First-principles data

Within EAM (force field), WCo$_{2}$Al (P4/mmm) is found to have a shear modulus (VRH average) of 47.23 GPa, a modulus of elasticity (Hill average) of 126.6 GPa, an elastic stiffness c11 of 185.6 GPa, an elastic stiffness c12 of 104.8 GPa, an elastic stiffness c13 of 120.8 GPa and an elastic stiffness c33 of 136.8 GPa.
The (10-10) surface of CoAuCu4Sn6 (P-3m1) (10.6 Å film) was studied in PBEsol (remark: doubtful), where its DOS within ~0.2 eV of E$_{F}$ equals 0.555 states/eV per atom.
Cd$_{Nb}$ in cubic double perovskite Sr$_{2}$AlNbO$_{6}$ (substituted fraction x = 1/4) was studied in HSE06 (remark: doubtful: it includes the strain energy of another functional's geometry), where its ΔE$_{sub}$ equals 14.32 eV.
Within BLYP, Au$_{3}$Zn$_{7}$Cu (Cm) (remark: doubtful: it includes the strain energy of another functional's geometry) is found to have a formation enthalpy of -0.11 eV atom⁻¹.
A sheet of InGeS3 (C2/m) (1 layer) was studied in HSE06+D3(BJ), where its ionization energy equals 6.14 eV.
HgNO3I (Pnma) was studied in HSE06+D3(BJ), where its calculated widest gap in the density of states around E$_{F}$ equals 3.691 eV and its calculated gap between the highest occupied and lowest unoccupied levels equals 3.691 eV.
Within r2SCAN+D3(BJ), La$_{3}$ScI$_{4}$Br$_{4}$ (Cm) is found to have a mean bond length at the Sc site for 6-fold coordination of 2.878 Å and a mean bond length at the La site for 6-fold coordination of 3.137 Å.
Sc$_{4}$Zr$_{5}$ (I4/mmm) was studied in MGGAC, where its DOS within ~0.2 eV of E$_{F}$ equals 1.173 states/eV per atom.